Calculated properties

Compound & Symmetry & Case & Functional & Median mean free path (MFP) of heat-conducting phonons [nm] & Median v$_{g}$ of heat-carrying phonons [km/s] & Median phonon lifetime (heat-carrying modes) [ps] \\
\hline
CaAl$_{2}$O$_{7}$B$_{2}$ & R$\bar{3}$c, No. 167 & evaluated at temperature T = 600 K & r2SCAN meta-GGA & 2.2 & 3.2 & 0.75 \\